Calculated properties

vanadium-on-tin defect in a suspended monolayer of 1T-SnS₂ by hybrid DFT (HSE06) (remark: a hybrid suits the metal reservoir poorly; a lower bound, as the guest's own compounds aren't counted; not checked against measurements) -> formation energy when neutral (Sn-rich, with V from bcc V) -1.19 eV, formation energy when neutral (S-rich, with V from bcc V) -2.55 eV
platinum dialuminide (space group Fm3̄m), P bound to the Pt vacancy, phosphorus absorbed from gaseous P2 at a site bordered by 8 Al, counting the cost of creating the vacancy by moving one Pt to its elemental phase by DFT (r2SCAN) (remark: not checked against measurements) -> solution energy (without zero-point energy) 0.26 eV, solution energy (with zero-point energy) 0.28 eV
unmodified aluminum (111), ordered monolayer of the amine C18H39N (R-NH2 → RNH2*, R = octadecyl), areal density 4.15 nm⁻², 2-molecule supercell by rev-vdW-DF2 (remark: not checked against measurements; a thicker slab binds a little more weakly) -> reaction energy per molecule (from the uncoated surface and the gas, negative if favourable) -2.12 eV, reaction energy per area (from the uncoated surface and the gas, negative if favourable) -8.8 eV/nm²
substitutional Si on the Mo site in amorphous Mo₂C, site-averaged by DFT (r2SCAN) (remark: not checked against measurements; a learned potential made the glass; some hops differ from the host atom's; sites were chosen for an easy hop of the host's atom) -> binding energy to a neighbouring Mo vacancy (positive if they attract) 0.19 eV
β-Si3N4(0001) with 6.0 NH2 and 6.0 NH per nm², band of the free N-H stretch of hydrogen-bonded NH2 bonded to Hf and Si (one mode per cell) at the reacting site before the step N-HfCl2(NH2)* + NH3 → N-HfCl(NH2)2* + HCl (earlier: HfCl4 binds at N-H and loses Cl as HCl, then NH3 replaces the grafted group's Cl with NH2, releasing HCl), 1.5 nm² cell by rev-vdW-DF2 (remark: such values missed their lab check in r2SCAN+rVV10) -> harmonic wavenumber 3337 cm-1
amorphous In-Zn mixed oxide with a molar In-to-Zn ratio of 1:3, Zn atom (bonded to 3 O and 1 H; to 4 O without the defect; 1.90 Å from the defect) at an O vacancy holding one H (charge +1; as H on metal; the missing O was bonded to 4 Zn; nearest metals Zn at 1.9 Å, Zn at 2.0 Å, Zn at 2.0 Å, Zn at 3.0 Å and Zn at 3.5 Å) by HSE06 on r2SCAN geometries (remark: such values missed their lab check; a learned potential made the glass) -> quadrupole coupling C_Q of ⁶⁷Zn -18.0 MHz
reaction CoH(PF₃)₄* → CoH(PF₃)₃* + PF₃* on Co/Si-terminated CoSi(100) precovered with 10.2 H per nm², surface cell area 1.56 nm² by rev-vdW-DF2 (remark: this method missed its lab check on clean surfaces' barriers; only an estimate, as no saddle converged; the clean surface's value is doubtful) -> energy of the transition state less that on the clean surface, both relative to the gas 1.83 eV
amorphous Ga-Zn mixed oxide with a molar Ga-to-Zn ratio of 1:2, O atom (bonded to 1 Ga and 3 Zn; 2.86 Å from the defect) at an O vacancy holding two H (charge +2; as one H on metal and a hydroxyl; the missing O was bonded to 1 Ga and 3 Zn; nearest metals Ga at 1.7 Å, Zn at 2.1 Å, Zn at 2.3 Å, Zn at 2.9 Å and Ga at 3.4 Å) by DFT (r2SCAN) (remark: not checked against measurements; a learned potential made the glass; without the cell's charged background, about 0.2 eV higher per unit of positive charge; with the core hole its sign may differ) -> initial-state O 1s binding-energy shift (relative to its element's mean in the defect-free film) 0.46 eV, initial-state O 1s binding-energy shift (relative to the same atom without the defect) 0.03 eV